DFT results

Q: What does r2SCAN meta-GGA give for germanium impurity atoms dissolved in cubic Ni3Si (trinickel silicide) in Pm-3m (chemical-potential range limited by precipitation of the pure elements or by vacancies forming spontaneously, without other compounds as competing phases) (remark: this method missed its lab check; this route is in doubt)?
A: The Q (V_Ni mechanism, equilibrium, Ni-rich, from the most stable site) is 4.04 eV and the equilibrium Ea for Ni-vacancy-assisted diffusion from the ground-state site, Si-rich is 1.80 eV.